DFT results

crystal & space group & theory & result \\
\hline
Sr2Mn2P2N & C2/m & DFT-r2SCAN & d$_{NN}$(Mn–N) 1.89 angstrom; d$_{NN}$(Mn–P) 2.38 angstrom; d$_{NN}$(Sr–N) 2.70 angstrom \\
orthorhombic Nb$_6$MoIr & Amm2, orthorhombic & DFT-r2SCAN & d$_{NN}$(Nb–Mo) 2.79 angstrom; d$_{NN}$(Nb–Ir) 2.80 angstrom; shortest Nb–Nb bond length 2.80 angstrom \\
orthorhombic Y$_2$MnS$_4$ & Cmc2$_1$, orthorhombic & DFT-r2SCAN & d$_{NN}$(Mn–S) 2.53 angstrom; d$_{NN}$(Y–S) 2.70 angstrom \\
Ba8NiAu2 & C2/m & r2SCAN+rVV10 & d$_{NN}$(Ba–Ni) 3.01 angstrom; d$_{NN}$(Ba–Au) 3.21 angstrom \\
CsLiCd2Br6 & C2/c & r2SCAN+rVV10 & d$_{NN}$(Cd–Br) 2.62 angstrom; d$_{NN}$(Li–Br) 2.69 angstrom; d$_{NN}$(Cs–Br) 3.59 angstrom \\
triclinic C$_9$H$_{19}$Br$_2$N$_3$O$_5$Pt & P$\bar{1}$, triclinic & r2SCAN+rVV10 & d$_{NN}$(N–H) 1.02 angstrom; d$_{NN}$(H–C) 1.09 angstrom; d$_{NN}$(C–O) 1.23 angstrom; d$_{NN}$(N–C) 1.33 angstrom; shortest C–C bond length 1.52 angstrom; d$_{NN}$(Pt–O) 2.01 angstrom \\
hexagonal Y$_6$NiGa$_2$ & P$\bar{6}$2m, hexagonal & DFT-r2SCAN & d$_{NN}$(Y–Ni) 2.79 angstrom; d$_{NN}$(Y–Ga) 3.18 angstrom \\
triclinic C$_7$H$_{20}$ClO$_2$PSi$_2$ & P$\bar{1}$, triclinic & r2SCAN+rVV10 & d$_{NN}$(H–O) 1.03 angstrom; d$_{NN}$(H–C) 1.09 angstrom; d$_{NN}$(P–O) 1.49 angstrom; d$_{NN}$(Si–C) 1.87 angstrom; d$_{NN}$(P–Cl) 2.05 angstrom \\
triclinic C$_{12}$H$_{14}$Cl$_4$N$_2$Pt & P$\bar{1}$, triclinic & r2SCAN+rVV10 & d$_{NN}$(N–H) 1.03 angstrom; d$_{NN}$(H–C) 1.08 angstrom; shortest C–C bond length 1.37 angstrom; d$_{NN}$(H–Cl) 2.24 angstrom; d$_{NN}$(Pt–Cl) 2.31 angstrom \\
AlP2O6F & C2/c & DFT-r2SCAN & d$_{NN}$(P–O) 1.48 angstrom; d$_{NN}$(Al–O) 1.84 angstrom; d$_{NN}$(Al–F) 2.07 angstrom \\
cubic ScMnPdPt & F$\bar{4}$3m, cubic & DFT-r2SCAN & d$_{NN}$(Mn–Pd) 2.77 angstrom; d$_{NN}$(Mn–Pt) 2.77 angstrom; d$_{NN}$(Sc–Pd) 2.77 angstrom \\
orthorhombic La$_2$Y$_3$Mg$_2$ & Cmmm, orthorhombic & DFT-r2SCAN & shortest La–La bond length 3.24 angstrom; d$_{NN}$(Y–Mg) 3.26 angstrom; shortest Y–Y bond length 3.56 angstrom \\
tetragonal Fe$_2$NiP & I$\bar{4}$, tetragonal & DFT-r2SCAN & d$_{NN}$(Fe–P) 2.23 angstrom; d$_{NN}$(Ni–P) 2.28 angstrom \\
triclinic C$_7$H$_{14}$ClNS$_2$Sn & P$\bar{1}$, triclinic & r2SCAN+rVV10 & d$_{NN}$(H–C) 1.09 angstrom; d$_{NN}$(N–C) 1.32 angstrom; d$_{NN}$(C–S) 1.71 angstrom; d$_{NN}$(Sn–C) 2.12 angstrom; d$_{NN}$(Sn–Cl) 2.49 angstrom \\
Ni8Rh2Ge & C2/m & DFT-r2SCAN & shortest Ni–Ni bond length 2.48 angstrom; d$_{NN}$(Ni–Rh) 2.48 angstrom; d$_{NN}$(Ni–Ge) 2.49 angstrom \\
tetragonal KLaS$_4$ & P4/nbm, tetragonal & r2SCAN+rVV10 & shortest S–S bond length 2.10 angstrom; d$_{NN}$(La–S) 2.99 angstrom; d$_{NN}$(K–S) 3.31 angstrom \\
trigonal LiMgCrF$_6$ & P$\bar{3}$1c, trigonal & r2SCAN+U & d$_{NN}$(Cr–F) 1.91 angstrom; d$_{NN}$(Li–F) 1.99 angstrom; d$_{NN}$(Mg–F) 2.01 angstrom \\
orthorhombic CeTeS & Pnma, orthorhombic & r2SCAN+rVV10 & d$_{NN}$(Ce–S) 2.80 angstrom; d$_{NN}$(Ce–Te) 3.24 angstrom \\
monoclinic Sc$_2$NiGe$_3$ & Cm, monoclinic & DFT-r2SCAN & d$_{NN}$(Ni–Ge) 2.30 angstrom; d$_{NN}$(Sc–Ge) 2.75 angstrom \\
cubic YPd$_6$O$_8$ & Fm$\bar{3}$m, cubic & DFT-r2SCAN & d$_{NN}$(Pd–O) 2.00 angstrom; d$_{NN}$(Y–O) 2.34 angstrom \\
V2Mn4GeSi & P4/mmm & DFT-r2SCAN & d$_{NN}$(Mn–Si) 2.58 angstrom; d$_{NN}$(V–Mn) 2.58 angstrom; d$_{NN}$(Mn–Ge) 2.61 angstrom \\
cubic Ba$_2$BiIrO$_6$ & Fm$\bar{3}$m, cubic & DFT-r2SCAN & d$_{NN}$(Ir–O) 1.97 angstrom; d$_{NN}$(Bi–O) 2.28 angstrom; d$_{NN}$(Ba–O) 3.01 angstrom \\
Ta13Nb3 & Amm2 & DFT-r2SCAN & shortest Nb–Nb bond length 2.85 angstrom; d$_{NN}$(Ta–Nb) 2.85 angstrom \\
monoclinic Ag$_3$MnF$_6$ & P2$_1$/c, monoclinic & r2SCAN+U & d$_{NN}$(Mn–F) 1.86 angstrom; d$_{NN}$(Ag–F) 2.33 angstrom \\
orthorhombic PbSn$_2$Se$_2$S & Fmm2, orthorhombic & r2SCAN+rVV10 & d$_{NN}$(Sn–Se) 2.86 angstrom; d$_{NN}$(Pb–S) 2.91 angstrom \\
RbTlPuSe3 & P21/m & r2SCAN+rVV10 & d$_{NN}$(Pu–Se) 2.71 angstrom; d$_{NN}$(Tl–Se) 3.03 angstrom; d$_{NN}$(Rb–Se) 3.34 angstrom \\
monoclinic Pd$_3$Sb$_2$Se$_2$ & C2/m, monoclinic & DFT-r2SCAN & d$_{NN}$(Pd–Se) 2.48 angstrom; d$_{NN}$(Pd–Sb) 2.69 angstrom \\
monoclinic Y$_3$Rh$_2$Ga$_4$ & C2/m, monoclinic & DFT-r2SCAN & d$_{NN}$(Rh–Ga) 2.52 angstrom; d$_{NN}$(Y–Rh) 2.95 angstrom; d$_{NN}$(Y–Ga) 2.98 angstrom \\
Fr3CrH6 & Fm-3m & DFT-r2SCAN & d$_{NN}$(Cr–H) 1.75 angstrom; d$_{NN}$(Fr–H) 2.95 angstrom \\
Pt3IrS8 & R-3m & r2SCAN+rVV10 & d$_{NN}$(Ir–S) 2.37 angstrom; d$_{NN}$(Pt–S) 2.38 angstrom \\
tetragonal Ca$_8$Bi$_5$S & I$\bar{4}$, tetragonal & r2SCAN+rVV10 & d$_{NN}$(Ca–S) 2.95 angstrom; d$_{NN}$(Ca–Bi) 3.14 angstrom \\
cubic KSbO$_3$ (potassium metaantimonate) & Fd$\bar{3}$m, cubic & DFT-r2SCAN & d$_{NN}$(Sb–O) 1.99 angstrom; d$_{NN}$(K–O) 2.65 angstrom \\